Computed values

[r2SCAN+SOC] monoclinic RuTa2Si2 (space group C2/m): calculated gap between filled and empty levels = 0.000 eV
[DFT-LDA] cubic iridium triarsenide (IrAs3) (space group Im-3), Ru at the Ir position (Ru_Ir), 1 in 8: calculated gap between filled and empty levels = 0.000 eV
[PBEsol+D3(BJ)] tetragonal ordered Cd0.5Zn0.5O (space group P-4m2): calculated gap between filled and empty levels = 0.000 eV
[vdW-DF-cx] orthorhombic PbMgCs2 (space group Cmcm), neutral vacant Pb site (Vac_Pb), 32-atom cell (remark: doubtful: the moment doesn't fit the electron count, so bands are partly filled on this k-mesh): calculated gap between filled and empty levels = 0.000 eV
[r2SCAN+D3(BJ)-ATM] Ga5N2As2Sb (space group R3m): calculated gap between filled and empty levels = 0.000 eV
[hybrid DFT (HSE06)] monoclinic Cd3PbSe2Te2 (space group Cm), As at the Te position (As_Te) (next to 4 Cd), 1 in 8: calculated gap between filled and empty levels = 0.000 eV
[rev-vdW-DF2] orthorhombic MoW3S2Te6 (space group Pmm2), neutral vacant S site (Vac_S), 24-atom cell: calculated gap between filled and empty levels = 0.000 eV
[hybrid DFT (HSE06)] triclinic Zn2Cd4S5Te (space group P1), N at the S position (N_S) (site 5 of 5), 1 in 10: calculated gap between filled and empty levels = 0.000 eV
[rVV10] monoclinic PoSbI (space group C2/m), Si at the Sb position (Si_Sb), 1 in 12: calculated gap between filled and empty levels = 0.000 eV
[DSH] CuSiO3 (space group Pmma) (remark: not the ground state): calculated gap between filled and empty levels = 6.437 eV, largest spin moment on one atom = 0.881 μB
[hybrid DFT (HSE06)] cubic gadolinia, vanadium at the Gd position (site 2 of 2), 1 in 16: calculated gap between filled and empty levels = 3.594 eV, net spin moment of the cell = 107 μB, largest spin moment on one atom = 6.868 μB
[GW (G₀W₀@r2SCAN)] cubic magnesium nitride (Mg3N2) (space group Ia-3), Ge at the N position (Ge_N) (site 2 of 2), 1 in 16: calculated gap between filled and empty levels = 1.078 eV
[hybrid DFT (HSE06)] tetragonal Cs2GeCl5Br (space group I4mm), Se at the Br position (Se_Br), 1 in 4: calculated gap between filled and empty levels = 1.560 eV, net spin moment of the cell = 1 μB, largest spin moment on one atom = 0.546 μB
[hybrid DFT (HSE06)] monoclinic V2SrO5 (space group P21/m): calculated gap between filled and empty levels = 3.308 eV, largest spin moment on one atom = 0.783 μB
[optB88-vdW] half-Heusler TiPtGe (space group F-43m), Cr substituting for Ge, 1 in 8: calculated gap between filled and empty levels = 0.084 eV
[hybrid DFT (HSE06)] cubic Ni4CeMg (space group F-43m), Fe at the Ni position (Fe_Ni), 1 in 32 (remark: doubtful: the moment doesn't fit the electron count, so bands are partly filled on this k-mesh): calculated gap between filled and empty levels = 0.000 eV, net spin moment of the cell = 5.247 μB, largest spin moment on one atom = 3.048 μB